* CuMg30AlO32 [P4/mmm, no. 123]: r2SCAN Frohlich constant for electrons 1.79, conduction-band polaron binding energy 158 meV, electron effective mass including polaronic renormalisation 0.53 m_e, mean longitudinal optical phonon energy 86 meV
* NaPt2Se3 [P63mc]: r2SCAN Frohlich constant for electrons 0.525, conduction-band polaron binding energy 8.9 meV, electron effective mass including polaronic renormalisation 0.49 m_e, Frohlich coupling strength for holes 1.09, hole-polaron binding energy Eb 19 meV, hole polaron effective mass 2.0 m_e